Calculated properties

Crystal & Symmetry & Case & Method & Remark & Result \\
\hline
OH-terminated amorphous SiO$_2$ (4.1 OH nm⁻²) & - & O atom (in C7H6O; bonded to C, and to Si of the surface; accepting an H bond from O) of reacted benzaldehyde (inserted into a surface Si-O bond), coverage 0.69 per nm² & HSE06 ΔSCF on r2SCAN+rVV10 geometries & its lab check passed, but had no case like this; one small patch, and a learned potential made the glass; the surface is metastable, as it has a lower form; other products may be lower & O 1s core-level binding energy (CLBE, from the surface's pre-adsorption vacuum level, aligned to one measured peak) 538.42 eV; binding energy offset of the oxygen 1s photoemission peak from the substrate's own peak 0.25 eV \\
gaseous ZrClI & - & name: chloroiodozirconium & PBE0-D3(BJ)//ωB97X-D3(BJ) & not checked against measurements & adiabatic ionization energy 7.08 eV \\
Pd$_3$Bi$_2$S$_2$ & I2$_1$3, no. 199 & r2SCAN structure & HSE06 + Boltzmann transport with a constant relaxation time & the same calculation in r2SCAN missed its lab check on Hall coefficients for a constant mean free path & ordinary low-field Hall coefficient R$_H$ at 295 K (negative for electrons) 9.29 ×10⁻¹⁰ m³/C \\
α-SnO & P4/nmm & Co on Sn's site & DD-RSH-CAM & this method missed its lab check & sole stable charge state 0.00 e \\
pristine NiAl(110) & - & C atom (in C2H5; bonded to 3 H and C) of reacted GaEt3 (split into C4H10Ga (on Al and Ni) and C2H5 (on Al and Ni)), coverage 1.08 per nm² & PBEsol ΔSCF on r2SCAN+rVV10 geometries & its lab check passed, but had no case like this; other products may be lower & Fermi-referenced C 1s XPS binding energy calibrated to a single measured peak 284.65 eV \\
initially bare Al(100), after adsorbing 6.3 F per nm² & - & 1.27 nm² cell & r2SCAN+rVV10 & a rebuilt layer, which a real surface needn't reach; from a provisional projection & initial mean ICOHP of intact Al–Al backbonds, surface Al later bonded to 1 added F -1.99 eV; mean ICOHP per intact Al–Al back bond in the modified surface, surface Al carrying 1 added F -2.07 eV \\
TaCl$_5$ + SiH$_4$ → Ta(SiH$_3$)Cl$_4$ + HCl (silylation, gas phase) & - & - & ωB97X-D3(BJ) & - & distance between the newly bonded Ta and Si atoms in the first product 2.60 Å; Ta-Si Mayer BO (bond formed, product 1) 0.98; q_Ta (Hirshfeld, product 1) 0.51 e; newly formed H–Cl bond distance in product 2 1.28 Å; H–Cl Mayer bond order in the second product (new bond) 0.99 \\
H_O at the 180° domain wall on (010) in polar orthorhombic HfO$_2$ (space group Pca2_1) & - & with the tetragonal pattern kept and the polar layers in register, charge +1, defect at (0.25, 0.75, 0.25) of the non-polar parent's cell, 3-fold O site, one defect per 53 Å² of wall & LDA on r2SCAN+rVV10 geometries & not checked against measurements; uncorrected for its images' field, which can attract the wall & binding energy of the defect to the domain wall, positive for attraction 0.037 eV; unsigned energy difference of the defect between the two domains 0.007 eV \\
step in which adsorbed HCOOH and adsorbed Cl react to give adsorbed HCOO and adsorbed HCl on Rh(211) & - & - & rev-vdW-DF2 & this method missed its lab check; freeing the products takes more than this barrier; a reactant or product has no intact minimum & E$_a$ relative to separately adsorbed reactants 0.89 eV \\
Cu(CH3N(CH3)CH2CH(CH2)O) adsorbed on Al-terminated θ-CuAl2(001) & - & - & rev-vdW-DF2 & - & shortest adsorbate-surface Cu-Cu bond length 2.35 Å; smallest bond length between Cu of the adsorbate and Al of the surface 2.54 Å; smallest bond length between C of the adsorbate and Al of the surface 2.05 Å; smallest bond length between O of the adsorbate and Al of the surface 1.87 Å; longest C-C bond length in the adsorbate 1.53 Å; C–O bond length in the adsorbate 1.48 Å \\
gas-phase reaction Al(iPr-amd)(CH3)2 → Al(CH3)2 + iPr-amd & - & iPr-amd: N,N'-diisopropylacetamidinate & RPBE//PBE0-D3(BJ) & not checked against measurements & molar reaction enthalpy at 298 K 420.8 kJ mol⁻¹ \\
AlN:Mg,Si (8.33 and 8.33 cat%, respectively), layered hexagonal structure with the layers fixed flat & - & stress-free, one quasi-random Al40Mg4Si4N48 cell & DFT-PBEsol & not checked against measurements & a-axis lattice constant 3.310 Å; cell parameter c 4.139 Å \\